formula & space group & case & theory & result & lab value \\
\hline
Zr$_{2}$NiAs$_{2}$ & #194 & - & r²SCAN+rVV10 & ρ 7.48 g/cm3; energy above the convex hull of competing phases -31 meV per atom; cohesive energy per atom 5.76 eV/atom; density of states at the Fermi level 0.16 per eV per atom & - \\
NeV$_{8}$N$_{8}$ & #187 & spin-restricted & r²SCAN & ρ 6.02 g/cm3; cohesive energy per atom 5.15 eV/atom; density of states at the Fermi level 0.428 per eV per atom & - \\
Mn3Pd5 & Cmmm & - & r²SCAN & ρ 9.73 g/cm3; energy above the convex hull of competing phases 2 meV per atom; cohesive energy per atom 4.25 eV/atom; density of states at the Fermi level 0.29 per eV per atom & - \\
La$_{4}$Pb$_{3}$ & #220 & - & GGA-PBEsol & ρ 8.39 g/cm3; energy above the convex hull of competing phases -17 meV per atom; density of states at the Fermi level 0.11 per eV per atom & - \\
AlCr$_{4}$Se$_{8}$ & #216 & - & r²SCAN & ρ 5.10 g/cm3; energy above the convex hull of competing phases 11 meV per atom; cohesive energy per atom 3.74 eV/atom; density of states at the Fermi level 0.68 per eV per atom & - \\
TiTaSnC & P63mc & - & r²SCAN & ρ 9.87 g/cm3; energy above the convex hull of competing phases 50 meV per atom; cohesive energy per atom 6.49 eV/atom; density of states at the Fermi level 0.53 per eV per atom & - \\
HgCd$_{2}$SeS$_{2}$ & #44 & - & r²SCAN+rVV10 & ρ 5.99 g/cm3; energy above the convex hull of competing phases 31 meV per atom; cohesive energy per atom 2.62 eV/atom & - \\
Cu2CdGeTe4 & Pmn21 & - & r²SCAN+rVV10 & ρ 6.06 g/cm3; energy above the convex hull of competing phases 20 meV per atom; cohesive energy per atom 3.15 eV/atom & Cu2CdGeTe4 (stannite, I-42m): density 6.12 g/cm³ (300 K, X-ray) \\
Y$_{2}$AsS & #166 & - & r²SCAN+rVV10 & ρ 5.21 g/cm3; energy above the convex hull of competing phases 2 meV per atom; cohesive energy per atom 5.81 eV/atom; density of states at the Fermi level 0.30 per eV per atom & - \\
CsPO$_{3}$ & #14 & - & r²SCAN+rVV10 & ρ 3.90 g/cm3; energy above the convex hull of competing phases -80 meV per atom; cohesive energy per atom 5.06 eV/atom & - \\
La$_{3}$SnN$_{2}$ & #194 & - & r²SCAN & ρ 6.74 g/cm3; energy above the convex hull of competing phases 67 meV per atom; cohesive energy per atom 5.36 eV/atom; density of states at the Fermi level 0.25 per eV per atom & - \\
Sc$_{4}$V$_{2}$O$_{9}$ & #165 & - & r²SCAN & ρ 4.23 g/cm3; energy above the convex hull of competing phases 55 meV per atom; cohesive energy per atom 6.80 eV/atom & - \\
SiTeS & C2/m & - & r²SCAN & ρ 3.17 g/cm3; energy above the convex hull of competing phases 30 meV per atom; cohesive energy per atom 3.70 eV/atom & - \\
Y$_{3}$Fe$_{2}$Ga$_{3}$O$_{12}$ garnet & - & - & r²SCAN & ρ 5.52 g/cm3; energy above the convex hull of competing phases 10 meV per atom; cohesive energy per atom 5.92 eV/atom & - \\
Mg2Zr & I4/mmm & no spin & r²SCAN & ρ 3.49 g/cm3; cohesive energy per atom 3.03 eV/atom; density of states at the Fermi level 0.754 per eV per atom & - \\
delta-TaN & Fm-3m & - & r²SCAN & ρ 15.24 g/cm3; energy above the convex hull of competing phases 395 meV per atom; cohesive energy per atom 7.30 eV/atom; density of states at the Fermi level 0.36 per eV per atom & density 15.6 g/cm³ (δ, fcc); TaN (hexagonal, P-62m): cohesive energy 7.8 eV per atom (atomization enthalpy at 298 K, thermochemical cycle) \\